compound  system  method  remark  thermochemical reaction threshold ΔE(0 K) [eV]
HfCl2(NC4H8)⁺ formation from gas-phase HfCl3(NC4H8) (e⁻ + HfCl3(NC4H8) → HfCl2(NC4H8)⁺ + Cl + 2e⁻)  ligand: pyrrolidino  r2SCAN-D4//ωB97X-D3(BJ)  not checked against measurements  12.01
ZrCl2(NCO)⁺ formation from gas-phase ZrCl3(NCO) (e⁻ + ZrCl3(NCO) → ZrCl2(NCO)⁺ + Cl + 2e⁻)  -  PBE0-D3(BJ)//ωB97X-D3(BJ)  not checked against measurements  12.50